Computed values

crystal & space group & case & theory & remark & highest phonon wavenumber at q = 0 (without LO–TO splitting) [cm^-1] \\
\hline
Zr2Si3C4Ge & I-4m2 & - & PBEsol & without LO-TO splitting & 715 \\
tetrapalladium sulfide (Pd4S) & P-42_1c & [110] axis strained uniaxially by +1% & PBEsol & without LO-TO splitting & 333 \\